First-principles data

Task: estimate the DFT-HSE06 result for polar orthorhombic (Pca21) ZrO2 with Cd on 6.25% of the cation sites and compensating vacancies on 3.12% of the O sites (stress-free, one quasi-random Zr30Cd2O62 cell, single domain, axis 1 the long one and 3 along the polarization as counted from fluorite) (remark: not checked against measurements).
Answer: piezoelectric constant d33 -0.7 pm/V, piezoelectric constant d31 -3.0 pm/V, piezoelectric constant d32 -3.1 pm/V, piezoelectric constant d15 -3.0 pm/V, piezoelectric constant d24 6.8 pm/V and piezoelectric constant d33,f of a clamped film (along c) -2.57 pm/V

Q: What does DFT-HSE06 give for wurtzite GaN co-doped with Zn on 4.17% of cation sites and O on 4.17% of anion sites (unstressed single-domain crystal, disorder represented by a single Ga$_{46}$Zn$_{2}$N$_{46}$O$_{2}$ quasirandom cell) (remark: the same calculation in r2SCAN+rVV10 missed its lab check)?
A: The piezoelectric constant d33 is 2.7 pm/V, the piezoelectric constant d31 is -1.4 pm/V, the piezoelectric constant d15 is -3.0 pm/V and the piezoelectric constant d33,f of a clamped film (along c) is 2.02 pm/V.